Calculations on a Ge–Zn defect pair (Ge_Ga–Zn_Ga) in β-gallium oxide (charge +1, spin 1/2, on the Ga site with 4 O at a mean 1.84 Å and the Ga site with 4 O at a mean 1.84 Å, about C1 symmetry, nucleus: Ga with 4 O at 1.83 to 1.87 Å, 3.27 Å from the atom with the most spin) with HSE06 (remark: the isotropic part lacks core polarization) yield a ⁶⁹Ga principal hyperfine coupling constant (smallest in magnitude) of -26.7 MHz, a ⁶⁹Ga principal hyperfine coupling constant (second largest in magnitude) of -27.8 MHz and a largest-magnitude principal value of the ⁶⁹Ga hyperfine tensor of -28.5 MHz.
Calculations on Cr on the Ga site in zinc blende gallium phosphide [F4̄3m] (charge 0, spin 3/2, about C3v symmetry, nucleus: Ga with 4 P at 2.35 to 2.36 Å, 3.96 Å from the atom with the most spin, mean of 3 alike) with HSE06 (remark: the isotropic part lacks core polarization) yield a ⁶⁹Ga principal hyperfine coupling constant (smallest in magnitude) of 36.1 MHz, a ⁶⁹Ga principal hyperfine coupling constant (second largest in magnitude) of 36.3 MHz and a largest-magnitude principal value of the ⁶⁹Ga hyperfine tensor of 42.3 MHz.
Calculations on a Cd–Fe defect pair (Cd_Ga–Fe_Ga) in alpha-gallium nitride (charge -1, spin 5/2, about Cs symmetry, nucleus: Ga with 4 N at 1.90 to 1.95 Å, 3.24 Å from the atom with the most spin, mean of 2 alike) with HSE06 (remark: the isotropic part lacks core polarization) yield a ⁶⁹Ga principal hyperfine coupling constant (smallest in magnitude) of 4.58 MHz, a ⁶⁹Ga principal hyperfine coupling constant (second largest in magnitude) of 5.32 MHz and a largest-magnitude principal value of the ⁶⁹Ga hyperfine tensor of 7.49 MHz.